- ZnCo₂La₂ (C2/c): r2SCAN meta-GGA n(Zn 3d) per atom summed over filled states 9.9, band center ε_3d − EF of occupied Zn states -7.12 eV